{"formula": "ordered Ga₀.₇₅Al₀.₂₅Sb (010) surface", "sg": "Cm", "case": "t_film = 4.3 Å", "xc": "PBE+D4", "conduction band minimum below the vacuum level [eV]": 3.81}